First-principles data

Within rev-vdW-DF2, adsorbed RuF on Ru(0001) with preadsorbed Si at 15.7 atoms/nm² (1.02 nm² cell) (remark: the layer is metastable) is found to have a net adsorbate charge (Bader partitioning of the electron density) of -1.09 e, an adsorption-induced work function change of 0.45 eV and a maximum harmonic vibrational wavenumber of the adsorbate of 603 cm-1.